Simulation summary

bare Mo(110) vs. amorphous Si3N4, NH2 and NH densities 4.3 and 4.3 nm⁻², initial uptake of Mo(CO)6 after the inhibitor aniline (100 Pa; a layer with a one-molecule gap in each cell wherever it stays), precursor at 10 Pa by transition-state theory on rev-vdW-DF2//r2SCAN+rVV10 (no better than guessing on published processes) (remark: this method missed its lab check on sticking probabilities; first steps on ideal surfaces, not a film's selectivity; one patch of a glass that a learned potential made; the slab has a lower form; this approach missed its lab check on selectivity; uptake on Mo(110) may be too high) => decadic logarithm of the uptake rate ratio r(Mo(110))/r(Si3N4) at 150 °C 13.2, decadic logarithm of the uptake rate ratio r(Mo(110))/r(Si3N4) at 250 °C 11.5, decadic logarithm of the uptake rate ratio r(Mo(110))/r(Si3N4) at 350 °C 10.3